ordered Cs0.75Rb0.25H (Pm-3m, #221) was studied in PBE+D3, where its mean atomic volume equals 31.0 Å^3/atom.